Relaxed structures from a DFT study of O on C's site at the Si core of the basal 90° Shockley partial in SiC (P63mc)

They can include metastable forms and reference structures, such as a clean host or a free molecule. Learned potentials proposed many of the starting structures, and made any amorphous part.

The defect in the dipole's cell (C447OSi448, charge +2), relaxed in r2SCAN:
896
Lattice="19.5304 -20.1947 -1.4829 17.7455 20.1947 1.5496 0 0 12.3107" pbc="T T T"
C 7.014 -2.979 -0.085
C 28.176 -2.614 -0.064
Si 5.338 -2.253 -0.105
C 19.105 -17.969 -0.037
Si 20.906 -17.344 -0.037
C 15.689 -15.428 -0.017
C 20.985 -15.449 -0.013
Si 17.464 -14.802 -0.01
Si 22.778 -14.826 -0.005
C 17.499 -12.909 0.012
C 22.816 -12.918 0.021
Si 15.736 -12.278 0.013
Si 21.042 -12.286 0.02
Si 26.39 -12.316 0.046
C 10.429 -10.419 0.023
C 15.736 -10.399 0.033
C 21.053 -10.389 0.04
Si 13.962 -9.781 0.033
Si 19.271 -9.761 0.041
C 8.649 -7.953 0.005
Si 10.421 -7.357 0.038
C 31.829 -5.324 0.031
Si 6.938 -4.852 -0.033
Si 28.183 -4.588 0.035
C 33.758 -2.816 -0.007
Si 32.006 -2.152 -0.012
C 26.401 -10.392 0.052
Si 24.62 -9.749 0.05
C 13.941 -7.903 0.052
C 19.25 -7.864 0.061
C 24.618 -7.826 0.065
C 29.982 -7.825 0.055
Si 15.694 -7.26 0.061
Si 21.019 -7.233 0.068
Si 26.399 -7.182 0.069
C 10.413 -5.509 0.062
C 15.642 -5.377 0.087
C 20.965 -5.339 0.089
C 26.386 -5.248 0.079
Si 12.138 -4.82 0.085
Si 17.386 -4.728 0.093
Si 22.728 -4.698 0.102
C 12.083 -2.935 0.134
C 17.271 -2.835 0.119
C 22.592 -2.801 0.148
Si 15.473 -2.218 0.127
Si 20.76 -2.182 0.131
Si 26.217 -2.055 0.142
C 20.561 -0.301 0.145
Si 18.752 0.328 0.133
Si 10.32 -2.407 0.156
C 15.249 -0.333 0.155
Si 13.421 0.279 0.2
Si 24.03 0.383 0.203
C 25.832 -0.214 0.301
C 9.896 -0.573 0.452
C 8.31 -0.557 1.1
C 29.621 -0.202 1.294
C 4.443 -2.875 1.446
Si 7.892 -2.391 1.441
Si 2.722 -2.213 1.449
C 2.936 -0.317 1.409
Si 4.764 0.294 1.363
Si 31.418 0.387 1.421
C 4.94 2.186 1.428
Si 6.779 2.768 1.437
Si 18.249 -17.332 1.504
C 23.658 -15.468 1.53
C 18.329 -15.441 1.525
Si 14.834 -14.778 1.526
Si 20.112 -14.811 1.53
C 14.857 -12.897 1.548
Si 7.769 -7.35 1.538
C 7.782 -5.495 1.521
C 31.009 -2.763 1.522
Si 34.689 -2.186 1.525
Si 29.227 -2.053 1.485
C 34.884 -0.292 1.486
Si 36.692 0.335 1.497
C 31.586 2.27 1.494
Si 33.364 2.882 1.509
Si 28.165 3.018 1.523
C 6.821 4.679 1.494
C 28.179 4.861 1.537
Si 29.949 5.449 1.537
Si 10.435 10.431 1.545
C 15.806 12.308 1.53
C 21.103 12.284 1.533
Si 17.593 12.93 1.527
Si 22.875 12.888 1.534
Si 12.256 12.965 1.53
C 17.653 14.824 1.505
C 22.912 14.764 1.51
Si 14.121 15.48 1.504
Si 19.445 15.452 1.499
C 19.563 17.349 1.468
Si 17.824 17.996 1.469
C 20.152 -12.912 1.554
C 25.489 -12.942 1.577
Si 13.092 -12.274 1.55
Si 18.383 -12.283 1.555
Si 23.713 -12.295 1.567
C 13.088 -10.409 1.567
C 18.389 -10.394 1.575
C 23.727 -10.386 1.584
Si 11.313 -9.808 1.565
Si 16.612 -9.767 1.576
Si 21.942 -9.755 1.584
Si 27.294 -9.749 1.595
C 11.302 -7.947 1.577
C 16.588 -7.877 1.597
C 21.929 -7.848 1.603
C 27.299 -7.814 1.602
Si 13.053 -7.299 1.593
Si 18.349 -7.245 1.604
Si 23.705 -7.211 1.609
Si 29.084 -7.176 1.591
C 13.018 -5.426 1.62
C 18.293 -5.356 1.627
C 23.667 -5.306 1.629
C 29.097 -5.233 1.573
Si 9.544 -4.918 1.602
Si 14.749 -4.753 1.63
Si 20.046 -4.715 1.635
Si 30.937 -4.666 1.562
Si 25.444 -4.645 1.636
C 10.508 2.086 1.649
C 21.243 2.232 1.647
C 26.427 2.388 1.637
Si 12.3 2.769 1.648
Si 17.692 2.84 1.642
Si 22.978 2.884 1.648
C 12.235 4.673 1.605
C 17.611 4.728 1.612
C 22.918 4.763 1.611
Si 8.627 5.286 1.561
Si 14.018 5.331 1.604
Si 19.374 5.369 1.609
Si 24.66 5.435 1.597
C 8.637 7.222 1.555
C 13.992 7.24 1.579
C 19.339 7.26 1.584
C 24.643 7.301 1.577
C 29.954 7.315 1.558
Si 12.206 7.861 1.57
Si 17.558 7.88 1.579
Si 22.868 7.898 1.579
Si 28.18 7.921 1.562
C 12.21 9.778 1.551
C 17.553 9.771 1.557
C 22.858 9.767 1.562
Si 15.781 10.405 1.551
Si 21.091 10.398 1.556
Si 26.398 10.38 1.565
C 9.559 -3.087 1.666
C 14.648 -2.861 1.663
C 19.922 -2.821 1.664
C 25.355 -2.742 1.67
Si 12.863 -2.261 1.683
Si 18.11 -2.2 1.661
Si 23.477 -2.149 1.679
C 17.911 -0.316 1.673
C 23.211 -0.276 1.723
Si 16.095 0.31 1.685
Si 21.404 0.345 1.686
C 15.933 2.203 1.652
C 12.573 -0.378 1.765
Si 10.702 0.185 1.892
Si 26.619 0.549 1.889
Si 7.494 0.207 2.746
Si 28.833 0.546 2.8
C 5.623 -0.358 2.873
C 19.106 -17.969 3.04
Si 20.906 -17.344 3.04
Si 6.939 -4.852 3.045
C 7.015 -2.979 2.993
Si 5.338 -2.253 2.973
Si 31.983 -2.15 3.049
C 32.239 -0.265 2.974
Si 2.08 0.323 2.956
Si 34.044 0.351 3.019
C 7.686 2.107 2.967
C 2.243 2.215 2.979
C 34.206 2.238 3.045
C 29.008 2.387 3.039
Si 4.059 2.827 2.975
Si 30.769 2.943 3.042
Si 5.931 5.333 3.034
C 14.986 14.838 3.046
C 20.295 14.807 3.043
Si 22.077 15.423 3.04
Si 16.792 15.464 3.04
C 16.907 17.362 3.013
C 15.689 -15.427 3.061
C 20.985 -15.449 3.065
Si 17.465 -14.801 3.067
Si 22.778 -14.826 3.073
C 17.499 -12.909 3.09
C 22.816 -12.919 3.1
Si 15.736 -12.277 3.091
Si 21.042 -12.286 3.098
Si 26.39 -12.315 3.123
C 10.429 -10.419 3.101
C 15.736 -10.399 3.111
C 21.053 -10.389 3.118
C 26.401 -10.392 3.13
Si 13.962 -9.781 3.111
Si 19.272 -9.761 3.119
Si 24.62 -9.749 3.127
C 8.649 -7.953 3.083
C 13.941 -7.903 3.129
C 19.251 -7.863 3.139
C 24.618 -7.827 3.144
C 29.977 -7.822 3.129
Si 10.421 -7.357 3.115
Si 15.694 -7.261 3.139
Si 21.02 -7.232 3.145
Si 26.399 -7.18 3.145
C 10.413 -5.509 3.139
C 31.82 -5.319 3.103
Si 28.182 -4.581 3.113
C 33.745 -2.813 3.066
C 28.172 -2.604 3.075
Si 9.543 2.692 3.139
C 9.527 4.628 3.118
C 14.933 4.711 3.149
C 25.544 4.83 3.136
C 30.812 4.811 3.07
Si 11.319 5.295 3.133
Si 16.705 5.355 3.145
Si 22.025 5.387 3.145
Si 27.3 5.464 3.09
C 11.311 7.221 3.111
C 16.671 7.253 3.121
C 21.995 7.269 3.122
C 27.295 7.322 3.099
Si 9.532 7.863 3.095
Si 14.885 7.871 3.115
Si 20.219 7.886 3.119
Si 25.52 7.914 3.112
C 9.539 9.791 3.083
C 14.885 9.772 3.093
C 20.21 9.768 3.098
C 25.513 9.772 3.105
Si 13.11 10.412 3.087
Si 18.442 10.404 3.092
Si 23.74 10.387 3.098
C 13.133 12.326 3.071
C 18.463 12.299 3.069
C 23.742 12.259 3.078
Si 14.93 12.94 3.065
Si 20.24 12.919 3.067
C 15.643 -5.377 3.164
C 20.968 -5.337 3.168
C 26.386 -5.253 3.161
Si 12.138 -4.82 3.163
Si 17.386 -4.729 3.17
Si 22.733 -4.693 3.176
C 12.083 -2.935 3.211
C 17.269 -2.836 3.196
C 22.62 -2.797 3.208
Si 10.32 -2.407 3.234
Si 15.472 -2.219 3.204
Si 20.782 -2.183 3.201
Si 26.224 -2.07 3.215
C 15.248 -0.334 3.232
C 20.568 -0.302 3.218
Si 18.757 0.326 3.208
C 13.241 2.171 3.2
C 18.599 2.217 3.184
C 23.863 2.262 3.192
Si 15.013 2.819 3.185
Si 20.347 2.857 3.181
Si 25.565 2.974 3.175
C 20.272 4.74 3.151
Si 13.42 0.279 3.277
Si 24.038 0.377 3.275
C 25.836 -0.221 3.381
C 9.896 -0.573 3.53
C 8.31 -0.557 4.178
C 29.622 -0.198 4.378
Si 4.764 0.294 4.44
C 4.443 -2.875 4.524
Si 7.892 -2.391 4.519
Si 2.722 -2.213 4.526
C 2.936 -0.317 4.486
Si 31.419 0.389 4.498
C 4.94 2.186 4.505
Si 6.779 2.768 4.515
C 19.564 17.349 4.545
Si 17.825 17.996 4.545
C 18.012 19.892 4.518
Si 18.251 -17.331 4.581
C 23.658 -15.468 4.608
C 18.329 -15.441 4.603
Si 14.834 -14.778 4.604
Si 20.113 -14.811 4.608
C 14.856 -12.898 4.626
C 20.152 -12.912 4.632
Si 13.091 -12.274 4.628
Si 18.383 -12.283 4.633
Si 23.713 -12.295 4.645
C 13.088 -10.409 4.645
Si 11.313 -9.808 4.643
Si 7.769 -7.35 4.615
C 7.782 -5.495 4.598
Si 30.937 -4.665 4.638
C 31.012 -2.762 4.606
Si 34.69 -2.185 4.594
Si 29.234 -2.048 4.567
C 34.885 -0.292 4.562
Si 36.693 0.335 4.574
C 31.587 2.271 4.573
Si 33.365 2.883 4.586
Si 28.166 3.018 4.602
C 6.821 4.679 4.571
C 28.179 4.861 4.618
Si 8.627 5.286 4.639
Si 29.949 5.449 4.615
C 8.637 7.222 4.633
C 29.954 7.315 4.636
Si 12.205 7.862 4.647
Si 28.18 7.92 4.639
C 12.209 9.778 4.628
C 17.553 9.771 4.634
C 22.858 9.767 4.64
Si 10.434 10.435 4.621
Si 15.781 10.405 4.628
Si 21.091 10.398 4.633
Si 26.398 10.38 4.643
C 15.806 12.308 4.606
C 21.103 12.284 4.61
Si 17.593 12.93 4.604
Si 22.875 12.888 4.612
Si 12.25 12.969 4.605
C 17.653 14.823 4.581
C 22.913 14.764 4.588
Si 14.112 15.482 4.578
Si 19.445 15.452 4.576
C 25.489 -12.942 4.655
C 18.389 -10.394 4.653
C 23.727 -10.386 4.662
Si 16.612 -9.766 4.654
Si 21.942 -9.755 4.661
Si 27.294 -9.749 4.672
C 11.302 -7.947 4.654
C 16.588 -7.877 4.675
C 21.93 -7.848 4.681
C 27.299 -7.813 4.681
Si 13.053 -7.299 4.67
Si 18.349 -7.244 4.681
Si 23.706 -7.211 4.685
Si 29.084 -7.176 4.666
C 13.018 -5.426 4.698
C 18.293 -5.356 4.705
C 23.668 -5.306 4.708
C 29.097 -5.232 4.657
Si 9.544 -4.918 4.679
Si 14.749 -4.753 4.708
Si 20.047 -4.715 4.71
Si 25.445 -4.645 4.71
C 9.559 -3.087 4.744
C 14.648 -2.861 4.741
C 19.925 -2.821 4.733
Si 18.112 -2.2 4.734
Si 23.48 -2.149 4.747
C 17.911 -0.316 4.748
C 10.508 2.086 4.726
C 15.933 2.203 4.728
C 21.243 2.232 4.725
C 26.428 2.386 4.718
Si 12.3 2.769 4.726
Si 17.692 2.84 4.718
Si 22.977 2.884 4.721
C 12.235 4.673 4.682
C 17.611 4.728 4.689
C 22.918 4.763 4.688
Si 14.018 5.331 4.681
Si 19.374 5.369 4.684
Si 24.66 5.435 4.673
C 13.992 7.24 4.656
C 19.339 7.259 4.661
C 24.643 7.3 4.655
Si 17.558 7.88 4.656
Si 22.868 7.898 4.656
C 25.359 -2.743 4.76
Si 12.863 -2.261 4.76
C 12.573 -0.378 4.843
C 23.21 -0.276 4.799
Si 16.095 0.31 4.761
Si 21.403 0.345 4.759
Si 10.702 0.185 4.97
Si 26.615 0.547 4.961
Si 7.494 0.207 5.824
Si 28.827 0.541 5.879
C 5.622 -0.358 5.951
Si 2.081 0.323 6.033
C 7.686 2.107 6.045
C 19.106 -17.969 6.118
Si 20.906 -17.344 6.118
C 15.689 -15.428 6.139
C 20.985 -15.449 6.143
Si 17.465 -14.802 6.145
Si 6.938 -4.852 6.122
C 7.014 -2.979 6.071
C 33.761 -2.816 6.139
Si 5.338 -2.253 6.05
Si 32.014 -2.15 6.11
C 32.241 -0.265 6.053
Si 34.048 0.352 6.096
C 2.243 2.215 6.057
C 34.208 2.238 6.123
C 29.008 2.381 6.123
Si 4.059 2.828 6.052
Si 30.77 2.941 6.12
C 30.811 4.81 6.149
Si 5.931 5.333 6.111
C 13.133 12.326 6.144
C 18.462 12.299 6.146
Si 14.93 12.94 6.14
Si 20.24 12.919 6.145
C 14.986 14.838 6.118
C 20.295 14.807 6.12
Si 22.077 15.423 6.117
Si 16.792 15.464 6.115
C 16.908 17.362 6.087
Si 22.778 -14.826 6.151
C 17.499 -12.909 6.167
C 22.816 -12.918 6.178
Si 15.736 -12.278 6.169
Si 21.042 -12.286 6.176
Si 26.39 -12.316 6.201
C 10.429 -10.418 6.179
C 15.736 -10.399 6.188
C 21.054 -10.389 6.196
C 26.401 -10.392 6.208
Si 13.962 -9.781 6.188
Si 19.271 -9.761 6.196
Si 24.62 -9.749 6.205
C 8.649 -7.953 6.16
C 13.941 -7.903 6.207
C 19.251 -7.863 6.217
C 24.619 -7.825 6.222
C 29.981 -7.825 6.203
Si 10.421 -7.357 6.193
Si 15.694 -7.26 6.216
Si 21.02 -7.233 6.223
Si 26.4 -7.182 6.222
C 10.413 -5.509 6.217
C 15.643 -5.377 6.242
C 20.967 -5.338 6.246
C 31.829 -5.324 6.175
C 26.387 -5.247 6.243
Si 12.138 -4.82 6.241
Si 17.386 -4.728 6.247
Si 22.731 -4.697 6.25
Si 28.183 -4.589 6.193
C 28.179 -2.614 6.217
Si 9.544 2.692 6.217
C 9.527 4.628 6.196
C 14.933 4.711 6.227
C 20.271 4.741 6.228
C 25.543 4.831 6.213
Si 11.319 5.295 6.211
Si 16.706 5.355 6.223
Si 22.024 5.389 6.221
Si 27.299 5.466 6.167
C 11.311 7.221 6.188
C 16.671 7.253 6.198
C 21.995 7.27 6.198
C 27.295 7.322 6.177
Si 9.532 7.863 6.172
Si 14.885 7.871 6.192
Si 20.218 7.887 6.196
Si 25.52 7.914 6.189
C 9.539 9.791 6.16
C 14.885 9.772 6.17
C 20.209 9.768 6.175
C 25.512 9.772 6.183
Si 13.111 10.412 6.163
Si 18.441 10.404 6.169
Si 23.739 10.387 6.176
C 23.742 12.259 6.156
C 12.083 -2.935 6.289
C 17.271 -2.835 6.271
C 22.602 -2.8 6.272
Si 10.32 -2.407 6.312
Si 15.473 -2.219 6.281
Si 20.764 -2.181 6.272
Si 26.223 -2.056 6.295
C 15.249 -0.333 6.309
C 20.561 -0.3 6.292
Si 18.752 0.328 6.283
Si 24.026 0.382 6.346
C 13.241 2.171 6.277
C 18.597 2.218 6.261
C 23.859 2.265 6.27
Si 15.013 2.819 6.262
Si 20.344 2.859 6.255
Si 25.563 2.977 6.251
Si 13.421 0.279 6.354
C 25.826 -0.217 6.46
C 9.896 -0.573 6.607
C 8.31 -0.557 7.255
C 29.623 -0.216 7.47
Si 4.764 0.294 7.518
C 4.443 -2.875 7.601
Si 7.892 -2.391 7.597
Si 2.722 -2.212 7.603
Si 29.353 -2.063 7.587
C 2.935 -0.317 7.564
C 34.887 -0.292 7.64
Si 31.431 0.389 7.583
C 4.94 2.186 7.583
Si 6.779 2.768 7.593
C 6.821 4.679 7.649
C 19.563 17.35 7.622
Si 17.825 17.996 7.621
C 18.012 19.892 7.595
Si 18.251 -17.331 7.659
C 23.658 -15.469 7.685
C 18.329 -15.442 7.68
Si 14.833 -14.779 7.681
Si 20.112 -14.811 7.686
C 14.856 -12.899 7.704
C 20.152 -12.912 7.71
C 25.49 -12.942 7.732
Si 13.091 -12.273 7.705
Si 18.383 -12.284 7.71
Si 23.714 -12.294 7.723
C 13.088 -10.409 7.723
C 18.389 -10.395 7.731
C 23.728 -10.383 7.741
Si 11.313 -9.808 7.721
Si 16.612 -9.767 7.731
Si 21.942 -9.755 7.739
Si 27.295 -9.753 7.749
C 11.302 -7.947 7.732
Si 7.769 -7.35 7.693
Si 13.053 -7.299 7.748
Si 29.095 -7.197 7.741
C 7.782 -5.495 7.676
C 29.119 -5.237 7.727
Si 30.968 -4.679 7.711
C 31.063 -2.776 7.67
Si 34.694 -2.185 7.674
Si 36.695 0.335 7.652
C 31.587 2.269 7.652
Si 33.367 2.882 7.664
Si 28.164 3.019 7.679
C 28.177 4.861 7.696
Si 8.627 5.286 7.716
Si 24.659 5.437 7.75
Si 29.948 5.448 7.692
C 8.637 7.222 7.71
C 13.992 7.24 7.734
C 19.339 7.26 7.738
C 24.642 7.302 7.732
C 29.953 7.315 7.713
Si 12.206 7.861 7.725
Si 17.558 7.88 7.734
Si 22.868 7.898 7.734
Si 28.18 7.921 7.717
C 12.21 9.778 7.705
C 17.553 9.771 7.712
C 22.858 9.767 7.717
Si 10.435 10.431 7.697
Si 15.781 10.405 7.705
Si 21.091 10.399 7.711
Si 26.398 10.381 7.721
C 15.806 12.308 7.683
C 21.103 12.284 7.688
Si 17.593 12.93 7.681
Si 22.875 12.888 7.689
Si 12.256 12.965 7.679
C 17.653 14.824 7.658
C 22.912 14.764 7.665
Si 14.121 15.48 7.652
Si 19.445 15.452 7.654
C 16.588 -7.877 7.752
C 21.931 -7.847 7.76
C 27.304 -7.812 7.757
Si 18.349 -7.244 7.759
Si 23.706 -7.211 7.762
C 13.018 -5.426 7.775
C 18.292 -5.355 7.782
C 23.669 -5.304 7.789
Si 9.544 -4.918 7.757
Si 14.749 -4.753 7.785
Si 20.045 -4.714 7.788
Si 25.442 -4.653 7.787
C 9.559 -3.087 7.822
C 14.649 -2.86 7.818
C 19.922 -2.819 7.811
C 25.32 -2.745 7.819
Si 12.864 -2.26 7.838
Si 18.109 -2.199 7.812
Si 23.394 -2.136 7.811
C 17.91 -0.314 7.826
Si 16.095 0.311 7.839
Si 21.383 0.354 7.834
C 10.508 2.086 7.804
C 15.932 2.203 7.806
C 21.237 2.237 7.801
C 26.423 2.387 7.795
Si 12.3 2.769 7.803
Si 17.691 2.841 7.796
Si 22.969 2.893 7.794
C 12.236 4.673 7.76
C 17.611 4.728 7.767
C 22.915 4.768 7.764
Si 14.018 5.331 7.759
Si 19.373 5.37 7.762
C 12.574 -0.377 7.92
C 23.19 -0.265 7.873
Si 10.702 0.185 8.048
Si 26.605 0.553 8.024
Si 7.494 0.207 8.902
C 5.622 -0.358 9.029
Si 28.819 0.542 8.964
C 7.014 -2.979 9.148
Si 5.338 -2.253 9.128
C 32.249 -0.269 9.131
Si 2.081 0.323 9.111
C 7.686 2.107 9.122
C 2.244 2.215 9.135
Si 4.059 2.827 9.13
C 19.106 -17.969 9.196
Si 20.906 -17.344 9.196
C 15.687 -15.43 9.216
C 20.985 -15.449 9.221
Si 17.464 -14.803 9.223
Si 22.778 -14.826 9.228
C 17.499 -12.91 9.245
Si 15.736 -12.278 9.246
C 8.649 -7.953 9.238
Si 6.938 -4.852 9.2
C 33.764 -2.817 9.222
O 28.59 -2.747 9.223
Si 32.02 -2.152 9.207
Si 34.054 0.351 9.175
C 34.208 2.237 9.201
C 29.006 2.378 9.196
Si 30.769 2.94 9.198
C 30.81 4.808 9.226
Si 5.931 5.333 9.189
Si 27.298 5.467 9.245
Si 9.533 7.861 9.249
C 9.54 9.79 9.238
C 14.886 9.771 9.248
Si 13.111 10.41 9.241
Si 18.441 10.404 9.247
C 13.135 12.325 9.222
C 18.462 12.299 9.224
C 23.742 12.259 9.234
Si 14.932 12.94 9.218
Si 20.24 12.919 9.222
C 14.988 14.838 9.196
C 20.295 14.808 9.198
Si 22.077 15.423 9.195
Si 16.794 15.464 9.193
C 16.91 17.362 9.166
C 22.816 -12.918 9.255
Si 21.042 -12.286 9.253
Si 26.391 -12.317 9.279
C 10.429 -10.418 9.256
C 15.736 -10.399 9.266
C 21.053 -10.389 9.273
C 26.403 -10.392 9.285
Si 13.962 -9.781 9.266
Si 19.271 -9.761 9.274
Si 24.624 -9.747 9.283
C 13.941 -7.903 9.285
C 19.25 -7.863 9.294
C 24.627 -7.813 9.299
C 29.983 -7.829 9.284
Si 10.421 -7.357 9.27
Si 15.694 -7.26 9.294
Si 21.018 -7.233 9.301
Si 26.415 -7.184 9.301
C 10.413 -5.509 9.295
C 15.642 -5.376 9.32
C 20.964 -5.337 9.323
C 31.833 -5.324 9.258
C 26.421 -5.2 9.317
Si 12.138 -4.82 9.318
Si 17.386 -4.728 9.325
Si 22.725 -4.697 9.331
Si 28.253 -4.684 9.27
C 18.596 2.219 9.34
C 23.848 2.282 9.345
Si 9.544 2.692 9.294
Si 15.013 2.819 9.34
Si 20.342 2.861 9.336
Si 25.56 2.981 9.331
C 9.528 4.628 9.274
C 14.933 4.711 9.305
C 20.271 4.742 9.307
C 25.541 4.833 9.29
Si 11.32 5.295 9.289
Si 16.706 5.355 9.301
Si 22.023 5.389 9.301
C 11.311 7.221 9.266
C 16.672 7.253 9.276
C 21.995 7.27 9.277
C 27.294 7.324 9.254
Si 14.886 7.871 9.27
Si 20.218 7.887 9.274
Si 25.519 7.915 9.267
C 20.209 9.769 9.253
C 25.512 9.772 9.261
Si 23.739 10.388 9.253
C 12.083 -2.935 9.366
C 17.271 -2.835 9.35
C 22.593 -2.794 9.364
Si 10.32 -2.408 9.389
Si 15.473 -2.218 9.359
Si 20.754 -2.179 9.356
Si 25.722 -1.962 9.398
C 15.249 -0.333 9.387
C 20.56 -0.297 9.374
Si 13.421 0.279 9.432
Si 18.749 0.329 9.364
Si 23.971 0.419 9.425
C 13.241 2.171 9.355
C 25.791 -0.177 9.536
C 9.896 -0.573 9.685
C 8.31 -0.557 10.333
C 29.613 -0.237 10.518
C 2.935 -0.317 10.642
Si 4.764 0.294 10.596
Si 18.25 -17.332 10.737
C 4.443 -2.875 10.679
Si 7.892 -2.391 10.674
Si 2.722 -2.213 10.682
C 34.888 -0.293 10.72
Si 36.695 0.335 10.731
Si 31.424 0.379 10.652
C 4.94 2.186 10.661
C 31.583 2.263 10.727
Si 6.779 2.768 10.67
Si 33.364 2.879 10.742
C 6.821 4.679 10.727
C 17.653 14.824 10.737
C 22.912 14.764 10.743
Si 14.126 15.479 10.734
Si 19.445 15.452 10.732
C 19.564 17.349 10.7
Si 17.825 17.996 10.7
C 18.013 19.892 10.673
C 23.658 -15.469 10.763
C 18.329 -15.442 10.758
Si 14.833 -14.779 10.759
Si 20.112 -14.811 10.763
C 14.856 -12.898 10.781
C 20.152 -12.912 10.787
C 25.489 -12.942 10.81
Si 13.091 -12.273 10.783
Si 18.383 -12.284 10.788
Si 23.714 -12.294 10.799
C 13.088 -10.409 10.8
C 18.388 -10.395 10.808
C 23.728 -10.383 10.816
Si 11.313 -9.808 10.798
Si 16.612 -9.767 10.809
Si 21.942 -9.755 10.816
Si 27.295 -9.753 10.828
C 11.302 -7.947 10.81
C 16.587 -7.877 10.83
C 21.93 -7.848 10.835
C 27.305 -7.812 10.836
Si 7.769 -7.35 10.771
Si 13.053 -7.299 10.826
Si 18.348 -7.245 10.837
Si 23.704 -7.212 10.843
Si 29.096 -7.197 10.826
C 7.782 -5.495 10.753
C 29.121 -5.237 10.814
Si 9.544 -4.918 10.835
Si 30.968 -4.678 10.8
C 31.054 -2.776 10.766
Si 34.694 -2.185 10.758
Si 29.324 -2.077 10.752
Si 28.163 3.021 10.756
C 12.236 4.673 10.837
C 17.611 4.728 10.845
C 22.916 4.768 10.845
C 28.177 4.863 10.771
Si 8.627 5.286 10.794
Si 14.019 5.331 10.837
Si 19.374 5.37 10.842
Si 24.659 5.437 10.83
Si 29.948 5.449 10.77
C 8.637 7.222 10.788
C 13.993 7.239 10.812
C 19.339 7.26 10.817
C 24.642 7.302 10.81
C 29.953 7.315 10.791
Si 12.206 7.86 10.803
Si 17.558 7.881 10.812
Si 22.868 7.898 10.812
Si 28.18 7.921 10.795
C 12.211 9.777 10.783
C 17.553 9.771 10.79
C 22.858 9.767 10.795
Si 10.437 10.428 10.776
Si 15.781 10.405 10.783
Si 21.091 10.399 10.789
Si 26.398 10.381 10.798
C 15.806 12.308 10.762
C 21.103 12.284 10.766
Si 17.593 12.93 10.759
Si 22.875 12.888 10.767
Si 12.259 12.962 10.76
C 13.018 -5.426 10.853
C 18.292 -5.356 10.86
C 23.665 -5.307 10.86
Si 14.749 -4.753 10.863
Si 20.044 -4.714 10.868
Si 25.437 -4.654 10.873
C 9.559 -3.087 10.899
C 14.649 -2.86 10.896
C 19.921 -2.819 10.894
C 25.289 -2.752 10.944
Si 12.864 -2.26 10.915
Si 18.108 -2.199 10.892
Si 23.385 -2.138 10.931
C 17.91 -0.314 10.906
Si 16.094 0.311 10.917
Si 21.384 0.354 10.922
C 10.508 2.086 10.881
C 15.932 2.203 10.884
C 21.237 2.238 10.881
C 26.423 2.391 10.869
Si 12.3 2.769 10.881
Si 17.691 2.841 10.875
Si 22.97 2.893 10.886
C 12.574 -0.377 10.998
C 23.193 -0.265 10.959
Si 10.702 0.185 11.125
Si 26.613 0.561 11.13
Si 7.494 0.207 11.979
Si 28.831 0.538 12.032
C 5.623 -0.358 12.106
C 32.241 -0.268 12.207
Si 2.08 0.323 12.19
C 7.686 2.107 12.2
C 2.244 2.215 12.213
Si 4.059 2.827 12.208
C 16.91 17.362 12.246
Si 34.047 0.351 12.253
C 34.207 2.237 12.278
C 29.007 2.38 12.267
Si 30.769 2.94 12.275
C 30.81 4.809 12.302
Si 5.931 5.333 12.267
Si 27.299 5.467 12.323
C 11.311 7.221 12.343
C 27.295 7.323 12.332
Si 9.533 7.861 12.328
Si 14.886 7.871 12.348
Si 25.52 7.914 12.345
C 9.54 9.791 12.316
C 14.886 9.772 12.326
C 20.209 9.769 12.331
C 25.512 9.772 12.338
Si 13.111 10.411 12.32
Si 18.441 10.404 12.325
Si 23.739 10.387 12.331
C 13.134 12.326 12.303
C 18.462 12.299 12.302
C 23.742 12.259 12.311
Si 14.932 12.94 12.298
Si 20.24 12.919 12.3
C 14.988 14.838 12.278
C 20.295 14.808 12.276
Si 22.077 15.423 12.273
Si 16.794 15.464 12.273
C 13.241 2.171 12.433
C 18.597 2.218 12.418
C 23.86 2.265 12.423
Si 9.544 2.692 12.372
Si 15.013 2.819 12.418
Si 20.344 2.859 12.417
Si 25.562 2.978 12.41
C 9.528 4.628 12.351
C 14.933 4.711 12.383
C 20.271 4.741 12.386
C 25.543 4.832 12.368
Si 11.32 5.295 12.366
Si 16.706 5.355 12.379
Si 22.024 5.389 12.381
C 16.671 7.253 12.354
C 21.995 7.27 12.355
Si 20.218 7.887 12.352
C 18.012 19.892 13.752
